Calculated properties

Formula & Symmetry & System & Method & Remark & Result \\
\hline
Cd2TeSe & P-4m2 & - & HSE06 with spin–orbit coupling & - & intrinsic Seebeck coefficient at 600 K -669 uV/K; intrinsic Seebeck coefficient at 900 K -443 uV/K \\
monoclinic Sb$_2$S$_3$ & P2$_1$/c, monoclinic & - & r2SCAN+rVV10 and r2SCAN & - & average LO phonon energy 30 meV \\
orthorhombic PbYCuS$_3$ & Pnma, orthorhombic & at 300 K & r2SCAN meta-GGA & - & median heat-carrier speed in the least thermally conductive direction 1.2 km s⁻¹; median τ$_{ph}$ (heat carriers, lowest-κ direction) 8.3 ps \\
monoclinic K$_4$Fe$_2$O$_5$ & P2$_1$/c, monoclinic & at 300 K & r2SCAN+U & - & κ$_{ph}$ ∥ a 1.8 W m⁻¹ K⁻¹; lattice thermal conductivity κ$_l$ in the b direction 2.1 W m⁻¹ K⁻¹; κ$_{lat}$ (c axis) 2.0 W m⁻¹ K⁻¹ \\
monoclinic Zn$_2$TeSe & Cm, monoclinic & p-type conduction & HSE06 with spin–orbit coupling & - & maximum power factor divided by relaxation time at room temperature with a Seebeck coefficient magnitude of at least 100 μV/K 4.2 ×10¹⁰ W/(m K² s) \\
HfTiS4 & C2/m & - & r2SCAN with spin–orbit coupling & The undoped crystal's own electrons and holes change the coefficient by 10 μV/K or more up to 10¹⁸ per cm³ at 600 K and up to 10¹⁹ at 900 K, and the second set's often at heavier doping and lower temperature too. Those values hang on the gap, and on giving electrons and holes the same relaxation time. r2SCAN usually makes a gap too narrow. HSE06 gives these bands a gap of 1.09 eV & undoped Seebeck coefficient along the third-best conducting direction at room temperature -56 uV/K; undoped Seebeck coefficient along the third-best conducting direction at 600 K 14 uV/K; undoped Seebeck coefficient along the third-best conducting direction at 900 K 60 uV/K \\
orthorhombic KLaSi(CN$_2$)$_4$ & P2$_1$2$_1$2, orthorhombic & - & r2SCAN meta-GGA & signs depend on the cell's orientation & r$_{41}$^ion 0.64 pm/V; r$_{52}$^ion 0.42 pm/V; r$_{63}$^ion 0.42 pm/V \\
Sr4CaTe5 & I4/mmm & holes & r2SCAN with spin–orbit coupling & - & (PF/τ)_max (300 K) 5.1 ×10¹⁰ W/(m K² s); (PF/τ)_max (600 K) 12 ×10¹⁰ W/(m K² s); (PF/τ)_max (900 K) 20 ×10¹⁰ W/(m K² s) \\
tetragonal Nd$_2$Fe$_2$O$_3$Se$_2$ & I4/mmm, tetragonal & at 300 K & r2SCAN meta-GGA & - & single-grain lattice thermal conductivity κ$_l$ (a axis, 100 nm grain) 4.8 W m⁻¹ K⁻¹; lattice thermal conductivity along the b axis within a single 100 nm grain 4.8 W m⁻¹ K⁻¹; intragrain lattice thermal conductivity along c for a grain size of 100 nm 0.91 W m⁻¹ K⁻¹ \\
orthorhombic SrZnF$_4$ & Cmc2$_1$, orthorhombic & - & r2SCAN meta-GGA & signs depend on the cell's orientation & electronic part of the linear electro-optic coefficient r$_{42}$ 0.08 pm/V; electronic part of the linear electro-optic coefficient r$_{23}$ 0.08 pm/V; electronic part of the linear electro-optic coefficient r$_{33}$ -0.07 pm/V; electronic part of the linear electro-optic coefficient r$_{13}$ -0.01 pm/V; electronic part of the linear electro-optic coefficient r$_{51}$ -0.01 pm/V \\
AlBiPt2Zr2 & I-42d & - & r2SCAN meta-GGA & - & vibrational contribution to the free energy at 50 K 29 meV per atom; vibrational contribution to the free energy at 100 K 25 meV per atom; vibrational contribution to the free energy at 200 K 6 meV per atom; vibrational contribution to the free energy at 298 K -25 meV per atom; vibrational contribution to the free energy at 600 K -163 meV per atom; vibrational contribution to the free energy at 1000 K -404 meV per atom \\
trigonal La$_3$Ga$_2$AlO$_9$ & P$\bar{3}$m1, trigonal & p-type conduction & r2SCAN with spin–orbit coupling & - & (PF/τ)_max (300 K) 49 ×10¹⁰ W/(m K² s); (PF/τ)_max (600 K) 82 ×10¹⁰ W/(m K² s); (PF/τ)_max (900 K) 98 ×10¹⁰ W/(m K² s) \\